Computed values

Calculations on Al8P4As3Sb (P3m1) (-2.25% uniaxial strain along [11-20]) with DFT (r2SCAN) (remark: without LO-TO splitting) yield a highest phonon wavenumber at q = 0 (without LO–TO splitting) of 470 cm-1.
When WRu (phase not stated) is measured, the band gap is 0 eV (a metal, no gap). Calculations on WRu (Pmma) with r2SCAN+D3(BJ) yield a computed E_g of 0.0 eV.
Calculations on ScPtAg (I4mm) with BEEF-vdW yield a formation energy of -0.7 eV atom⁻¹.
With hybrid DFT (HSE06), we obtain for cubic YAu₂Tl (Fm3̄m) a density of states N(E) averaged over approximately E_F ± 0.2 eV of 0.345 states/eV per atom, a mean Fermi velocity ⟨v_F⟩ of 10.01 10⁵ m/s, a polycrystalline shear modulus in the Voigt-Reuss-Hill approximation of 19.96 GPa, a VRH Young's modulus of 55.46 GPa, a c11 of 95.52 GPa and a c12 of 77.93 GPa.